Relaxed structures from a DFT study of interstitial O near the interface of amorphous HfO2 on amorphous InGa3Zn2O8

They can include metastable forms and reference structures, such as a clean host or a free molecule. Learned potentials proposed many of the starting structures, and made any amorphous part.

A periodic cell (Ga60Hf80In20O321Zn40), relaxed in HSE06:
521
Lattice="11 11 0 -11 11 0 0 0 25.96" pbc="T T T"
O 6.247 8.409 0.002
Ga 0.859 4.881 0.128
O -4.824 8.439 0.055
Ga 0.84 15.826 0.17
O 0.629 1.376 0.406
O 0.601 12.337 0.432
Ga -9.238 9.371 0.562
Ga 1.779 9.395 0.564
O 4.495 5.757 0.73
O -6.754 10.993 0.671
O 4.33 10.994 0.664
O 4.466 16.752 0.751
O -0.718 5.891 0.892
O 0.377 8.198 0.897
O -7.615 8.459 0.917
O 3.405 8.47 0.895
O -0.753 16.839 0.933
O 0.428 19.119 0.868
Zn -6.244 12.888 0.996
Zn 4.771 12.897 1.003
In -1.234 2.47 1.113
In -1.256 13.425 1.112
O -3.283 9.95 1.289
O 7.716 9.986 1.255
O 1.809 5.541 1.622
O -3.845 5.858 1.716
Zn -3.707 11.836 1.69
Zn 7.303 11.864 1.672
O 1.794 16.515 1.65
O -3.829 16.841 1.688
Zn -3.962 7.975 1.79
Zn 7.062 7.966 1.757
In -1.218 9.775 1.841
In 9.77 9.807 1.822
O -9.971 10.389 1.956
O 1.073 10.395 1.986
Ga -6.531 9.768 2.089
Ga 4.503 9.783 2.091
O -4.787 13.614 2.137
O 6.214 13.64 2.141
Zn -5.309 15.575 2.067
Zn 5.671 15.59 2.068
Ga 0.497 6.793 2.242
Ga -9.601 12.3 2.152
Ga 1.402 12.298 2.168
O -7.855 13.04 2.193
O 3.152 13.029 2.195
Ga 0.484 17.773 2.256
O -2.022 18.789 2.348
O 0.588 3.04 2.407
In 3.458 6.77 2.438
O -2.041 7.762 2.385
O 0.589 14.033 2.413
O -2.092 3.764 2.549
O -1.665 11.839 2.476
O 9.341 11.87 2.471
Ga -2.127 16.609 2.529
In 3.433 17.764 2.461
Ga -2.134 5.655 2.559
O -2.104 14.72 2.551
Zn 2.594 3.862 2.687
Zn 2.598 14.848 2.705
O 5.212 8.081 2.846
O -5.816 8.076 2.868
O -5.238 11.043 2.97
O 5.786 11.062 2.976
O 1.724 7.852 3.123
O 1.693 18.845 3.147
O 4.211 4.915 3.358
O 4.202 15.912 3.378
O -0.414 5.81 3.52
O -7.677 10.169 3.479
O 3.366 10.164 3.495
O -0.429 16.796 3.54
Zn -3.463 13.872 3.615
Zn 7.543 13.907 3.6
Ga -9.51 9.653 3.731
Ga 1.534 9.653 3.734
Zn -6.966 12.01 3.707
Zn 4.059 12.015 3.713
Ga 0.14 4.088 3.889
Ga 0.14 15.075 3.898
O -0.729 9.631 3.981
O -0.721 20.637 3.971
O -9.842 11.758 4.089
O 1.165 11.756 4.107
O -2.805 6.042 4.337
O -2.831 17.044 4.292
In -1.986 7.969 4.52
Ga -4.276 10.648 4.462
Ga 6.74 10.65 4.465
In -0.924 11.777 4.508
In 10.075 11.791 4.5
In -1.976 18.956 4.49
O 1.878 4.307 4.556
O 1.872 15.29 4.575
Ga -5.591 7.871 4.718
Ga 5.425 7.873 4.705
O -3.941 8.882 4.691
O 7.073 8.883 4.683
O 3.474 6.907 4.875
O -2.988 11.948 4.945
O 3.457 17.903 4.888
O -0.762 2.97 5.035
O 8.022 11.949 4.952
O -0.769 13.957 5.039
O -4.406 14.563 5.094
O 6.606 14.564 5.099
Ga 3.452 5.06 5.151
Ga 3.441 16.057 5.167
O -7.329 12.961 5.282
O 3.679 12.969 5.282
Ga -3.796 5.191 5.573
O 1.6 9.283 5.581
Ga -3.792 16.189 5.555
O 1.593 20.298 5.586
O -5.117 6.436 5.723
O 5.893 6.438 5.715
O -5.15 11.236 5.97
O 5.856 11.235 5.971
In -9.106 12.244 6.025
In 1.901 12.257 6.028
Ga 2.757 8.019 6.131
Ga 2.743 19.027 6.132
Zn -5.943 13.904 6.174
Zn 5.063 13.909 6.171
O -6.445 8.69 6.344
O 4.565 8.689 6.34
O -1.284 18.894 6.444
O -1.284 7.904 6.466
O -0.207 0.322 6.561
O -0.208 11.321 6.568
Zn 0.008 9.318 6.691
Zn -0.005 20.317 6.688
Ga -0.56 3.402 6.803
O 4.064 4.534 6.828
Ga -3.571 12.092 6.761
Ga 7.432 12.097 6.761
Ga -0.564 14.395 6.804
O 4.065 15.532 6.837
Ga -6.269 10.375 7.112
Ga 4.733 10.373 7.108
O 1.04 2.635 7.321
O -0.465 5.145 7.293
O -3.062 5.188 7.288
O 1.042 13.64 7.321
O -0.462 16.141 7.286
O -3.056 16.179 7.271
Zn -5.349 7.237 7.42
Zn 5.656 7.233 7.413
O -7.981 11.001 7.386
O 3.019 11 7.382
O -1.919 2.331 7.573
Ga -1.881 6.61 7.627
O -4.686 13.316 7.576
O -1.919 13.326 7.58
O 6.314 13.32 7.573
Ga -1.878 17.604 7.614
O 2.048 7.416 7.709
O 2.044 18.417 7.713
O -2.709 10.76 7.788
O 8.294 10.764 7.788
O -3.604 7.645 8.234
O 7.405 7.641 8.223
Ga -1.105 11.647 8.199
Ga 9.898 11.656 8.189
Zn 0.925 5.889 8.281
Zn 0.926 16.885 8.275
O -5.23 10.39 8.607
O 5.772 10.386 8.605
In -3.316 3.606 8.681
O 0.411 9.792 8.664
In -3.315 14.601 8.683
O 0.416 20.789 8.661
Ga 4.209 4.67 8.766
Ga 7.449 9.408 8.846
Ga 4.207 15.67 8.772
O -6.456 6.657 8.895
O 4.547 6.656 8.889
Ga -3.558 9.412 8.856
Ga -8.802 10.336 8.9
Ga 2.197 10.334 8.898
Zn 1.78 2.659 9.022
Zn 1.773 13.653 9.025
O -0.802 6.891 9.216
Zn -5.529 12.539 9.191
Zn 5.467 12.544 9.183
O -7.228 13.878 9.151
O 3.768 13.877 9.156
O -0.798 17.884 9.209
Ga 2.851 7.386 9.447
Ga 2.851 18.386 9.447
O 2.373 5.46 9.599
O -7.548 9.174 9.584
O 3.455 9.174 9.577
O -4.987 15.635 9.554
O 6.009 15.636 9.564
O 2.373 16.457 9.597
Ga -0.277 8.683 10.014
O -9.048 11.777 9.968
O 1.947 11.775 9.965
O -1.1 11.984 10.031
O 9.904 11.99 10.018
Ga -0.269 19.676 10.008
O -2.054 9.316 10.122
O 8.958 9.312 10.114
O -3.822 13.055 10.106
O 7.175 13.061 10.093
In -4.679 6.64 10.195
In 6.328 6.636 10.186
O -2.132 4.16 10.442
O -2.128 15.153 10.447
O -4.574 8.835 10.485
O 6.435 8.827 10.47
O 1.341 7.823 10.602
O 1.342 18.815 10.606
Ga -1.443 5.865 10.684
Ga -6.137 9.884 10.672
Ga 4.874 9.886 10.654
Ga -1.438 16.858 10.68
O 1.132 3.148 10.764
O -6.178 11.702 10.774
O 4.825 11.705 10.766
O 1.129 14.145 10.765
Ga -2.686 11.94 11.025
Ga 8.314 11.947 11.003
Zn -10.522 11.443 11.12
Zn 0.482 11.435 11.13
O -2.854 6.855 11.169
In -7.691 12.995 11.207
In 3.311 12.995 11.202
O -2.848 17.851 11.162
Ga 1.851 4.805 11.411
Ga 1.848 15.804 11.4
Zn -3.735 14.478 11.579
Zn 7.254 14.485 11.563
O 3.543 4.013 11.699
O -0.026 5.319 11.7
Ga -3.044 8.807 11.678
Ga 7.964 8.81 11.662
O 3.532 15.013 11.709
O -0.017 16.321 11.697
O -5.91 6.667 11.873
O 5.101 6.657 11.869
O 0.086 9.589 11.85
O 0.104 20.595 11.851
In -0.707 3.155 12.045
In -0.701 14.142 12.051
O -3.284 10.684 12.222
O 7.705 10.692 12.189
O -6.477 9.367 12.384
O 4.545 9.369 12.369
Ga 4.742 5.043 12.533
Ga 1.139 8.029 12.49
O -2.622 13.1 12.515
O 8.382 13.108 12.492
Ga 4.729 16.053 12.537
Ga 1.148 19.028 12.494
O 0.001 1.292 12.806
O 2.114 6.312 12.817
O -0.006 12.278 12.814
O 2.119 17.311 12.831
O 2.812 11.929 12.903
O -8.172 11.956 12.934
O -4.753 15.118 12.993
O 6.238 15.124 12.976
Zn -5.301 8.056 13.188
Zn 5.717 8.055 13.166
O 1.286 3.72 13.34
O -0.398 7.4 13.415
O -3.395 8.237 13.363
O 7.621 8.252 13.351
O 1.268 14.697 13.352
O -0.387 18.399 13.412
Zn -0.607 10.407 13.473
Zn 10.414 10.423 13.462
Zn -7.538 10.224 13.622
Zn 3.466 10.211 13.602
O -1.278 4.198 13.832
O -1.289 15.204 13.818
Hf 0.266 5.52 13.886
Hf 0.269 16.511 13.881
O 2.129 8.613 14.035
Hf 1.561 1.937 14.105
Hf -3.556 11.796 14.112
Hf 7.437 11.799 14.072
Hf 1.575 12.909 14.104
O 2.116 19.611 14.059
O 4.311 5.228 14.378
O 4.325 16.244 14.387
Zn -2.081 7.436 14.522
Zn -2.049 18.481 14.513
Hf 3.202 6.924 14.691
O 8.955 10.687 14.711
O -5.251 13.026 14.726
O 5.763 13.027 14.702
Hf 3.193 17.917 14.717
O -2.051 10.673 14.752
O 4.957 7.921 14.947
O -6.068 7.936 14.972
Hf 5.776 15.021 15.048
O -10.434 10.829 15.062
O 0.559 10.785 15.052
Hf -5.245 15.015 15.059
O -4.861 10.613 15.275
O 6.157 10.607 15.251
O 8.477 13.128 15.327
O 1.681 5.697 15.374
O -2.492 13.121 15.367
O 1.678 16.664 15.38
O -7.679 10.563 15.525
O 3.325 10.582 15.502
O -7.983 13.421 15.51
O 3.068 13.439 15.453
O -3.633 5.046 15.601
O -0.904 5.934 15.633
O -3.654 16.043 15.634
O -0.901 16.942 15.624
O 0.373 2.243 15.742
Hf -1.83 4.067 15.835
O 0.436 13.171 15.773
Hf -1.839 15.083 15.819
Hf -9.415 9.452 16.143
Hf 1.611 9.456 16.148
Hf -1.024 11.831 16.136
Hf 9.95 11.858 16.097
Hf -6.4 11.984 16.107
Hf 4.631 11.983 16.085
O -2.997 18.906 16.135
O -3.039 7.879 16.151
Hf -4.826 8.849 16.431
Hf 6.201 8.842 16.393
O 2.779 7.702 16.569
O 2.717 18.672 16.601
O 0.035 8.095 16.706
O 0.011 19.114 16.711
O -5.581 14.923 17.046
O 5.444 14.966 17.039
O -0.031 4.131 17.104
Hf 0.703 6.19 17.103
Hf 1.875 14.034 17.105
O -0.027 15.098 17.055
Hf 0.688 17.201 17.092
Hf 1.818 2.971 17.162
O 5.539 7.133 17.532
O -0.861 10.347 17.502
O 10.098 10.392 17.494
O -5.505 7.18 17.564
O -5.068 12.181 17.611
O 5.974 12.192 17.593
O -2.55 4.295 17.746
Hf -1.838 8.473 17.717
O -2.523 15.204 17.739
Hf -1.853 19.485 17.747
Hf -4.132 5.63 17.833
O 3.55 12.898 17.831
Hf -4.115 16.549 17.824
O -1.46 1.88 17.854
O -6.056 9.689 17.936
O -3.491 9.69 17.892
O 4.975 9.661 17.881
O 7.501 9.67 17.895
O -8.838 10.071 17.885
O 2.159 10.134 17.876
O -1.441 12.738 17.947
O -7.512 12.859 17.889
O 2.193 4.8 18.012
O 2.19 15.849 18.009
Hf 3.779 8.002 18.395
Hf -7.327 8.064 18.446
O 1.045 1.725 18.544
O 1.144 12.896 18.552
O -2.716 6.866 18.69
O -2.741 17.8 18.669
Hf -5.734 13.803 18.812
Hf 5.304 13.829 18.788
Hf -0.956 3.718 18.947
O 1.723 7.45 18.894
Hf -0.884 14.559 18.912
O -0.233 16.716 18.917
O -0.237 5.792 18.955
O 1.646 18.488 18.983
Hf -4.638 10.897 19.189
Hf 6.428 10.922 19.189
Hf 10.082 11.471 19.215
Hf -0.989 11.27 19.318
Hf -8.344 11.471 19.314
Hf 2.684 11.566 19.254
O 6.117 15.741 19.449
O -4.864 15.68 19.458
O -0.873 19.381 19.548
O -0.83 8.517 19.552
O 3.871 6.385 19.655
O 3.829 17.437 19.676
O -4.101 13.04 19.8
O 6.936 13.09 19.784
Hf 1.796 5.59 19.928
O 4.641 11.921 19.948
Hf 1.766 16.601 19.924
O 3.315 9.353 20.036
O -6.396 11.915 19.984
O -7.802 9.397 20.099
O 0.841 10.79 20.084
O 8.391 10.8 20.092
O -2.717 10.721 20.186
O -10.253 10.775 20.168
O 0.76 3.875 20.319
O -2.115 4.608 20.346
O -2.089 15.442 20.297
O -1.14 2.116 20.437
Hf 1.172 8.77 20.382
O -6.814 14.422 20.443
O 4.203 14.421 20.421
O 0.732 14.872 20.363
Hf -1.539 17.447 20.441
Hf -1.54 6.642 20.52
O -1.066 12.968 20.456
Hf 0.933 19.756 20.508
O -5.019 9.687 20.869
O 6.169 9.734 20.885
O -8.648 12.573 21.131
O 2.39 12.561 21.138
Hf 4.734 5.301 21.199
O 0.491 6.842 21.227
Hf 4.712 16.31 21.189
O -3.226 7.592 21.252
Hf -3.448 14.259 21.259
Hf 7.584 14.296 21.253
O 0.392 17.757 21.27
O -2.923 18.661 21.322
Hf 0.554 2.259 21.525
Hf 0.591 13.237 21.536
O 2.638 16.571 21.748
O 2.674 5.595 21.754
Hf -3.183 9.548 21.82
O -0.311 9.622 21.81
Hf 8.128 9.615 21.772
Hf -6.731 9.003 21.9
Hf 4.422 9.051 21.856
O -0.71 20.437 21.934
O -4.399 4.902 22.015
O 5.294 7.172 21.999
Hf -6.807 12.983 22.002
Hf 4.228 12.999 21.994
O -4.374 15.903 22
O -5.831 7.143 22.077
O 2.367 8.443 22.092
O 2.228 19.414 22.148
O -1.271 8.645 22.25
O -6.786 10.939 22.543
O 4.289 10.966 22.525
O -4.8 13.126 22.508
O 6.236 13.165 22.498
O -1.881 16.705 22.52
O -1.876 5.825 22.556
O -2.292 2.82 22.88
O -2.326 13.772 22.886
O -6.772 14.947 22.904
O 4.219 14.956 22.9
Hf -3.776 17.686 22.95
Hf -3.842 6.653 22.98
O 0.497 3.457 23.107
Hf 1.661 6.823 23.056
O 0.504 14.415 23.141
Hf 1.595 17.729 23.078
O 0.408 0.934 23.235
O 0.38 11.91 23.275
O 7.111 8.742 23.416
O -2.394 10.692 23.423
O -4.055 8.714 23.478
O 8.682 10.722 23.465
Hf -0.323 21.129 23.742
Hf -1.307 4.35 23.79
Hf -0.393 10.138 23.779
Hf -1.316 15.286 23.807
O -6.851 8.913 24.05
O 4.249 8.931 24.015
O -7.85 12.701 24.024
O 3.181 12.707 24.007
O 0.345 19.185 23.994
O 0.502 8.295 24.087
O 0.288 5.821 24.445
O 3.094 6.357 24.401
Hf -3.914 13.212 24.401
Hf 7.102 13.259 24.401
O 3.058 17.324 24.419
O -5.25 5.962 24.505
O 5.767 5.971 24.464
O 0.269 16.764 24.5
Hf -7.1 10.856 24.576
Hf 3.961 10.871 24.563
Hf 1.262 2.172 24.67
O -4.938 11.309 24.718
O 6.119 11.339 24.699
Hf 1.282 13.116 24.7
Hf 4.135 4.488 24.774
O -2.627 6.843 24.797
Hf 4.112 15.47 24.779
O -2.613 17.767 24.761
O -2.989 4.057 24.919
O -9.133 10.325 24.971
O 1.955 10.416 25.025
O -2.983 14.977 24.965
Hf -3.547 9.909 25.134
Hf 7.495 9.918 25.093
O 2.313 3.833 25.447
Hf -6.43 7.448 25.372
Hf -0.809 7.375 25.358
Hf 4.605 7.463 25.358
O -5.589 14.014 25.407
O 5.421 14.023 25.409
Hf -0.833 18.346 25.391
O -0.344 3.526 25.502
O -1.436 9.436 25.475
O -0.345 14.469 25.522
O 2.31 14.79 25.483
O -1.4 20.426 25.477
Zn -3.759 5.558 25.809
Zn -3.775 16.514 25.778
O -2.793 12.341 25.884
O 8.231 12.439 25.898
